First-principles data

## Mo3VSe7Te (Cm, #8)
r2SCAN+SOC results
D(E) averaged from about 0.4 eV below to about 0.4 eV above EF: 0.404 states/eV per atom

## Sc2C3N6 (R-3c), Ga substituting for C, 1 in 12
SevenNet-l3i5+D3(BJ) (machine-learned potential) results
substitution energy: 2.53 eV